Computed values

Si on Hf's site near the interface of amorphous HfO2 on amorphous SiO2, 0.3 Å into the amorphous HfO2 from interface 2, at a site bonded to 7 O; HISS (remark: one site in one model; a metastable level in HSE06; the glass itself may hold the carrier; not converged with the cell's size; the same calculation in HSE06 missed its lab check); (+1/0) charge transition level above the a-HfO2 VBM: 0.92 eV; (0/-1) charge transition level above the a-HfO2 VBM: 6.06 eV
Al_Hf defect near the interface between amorphous HfO2 and the amorphous Al2O3 beneath it, d = 1.1 Å from interface 2 into a-HfO2, local coordination 6 × O; TASK (remark: one site in one model; one charge is only metastable; the glass itself may hold the carrier; includes a wider rearrangement of the stack; involves a charge at which the stack's own anions bond to each other; not converged with the cell's size; the same calculation in HSE06 missed its lab check); (+1/0) charge transition level above the a-HfO2 VBM: -0.11 eV